Boltzmann equation in the hybrid HSE06 predicts that CdMn2UO6 (space group R3) (temperature: 300) has an average fractional linewidth Γ/ω at room temperature from the HSE06 phonon BTE of 5.02 % and an off-diagonal share of the lattice thermal conductivity at room temperature in an HSE06 BTE calculation of 21.47 %.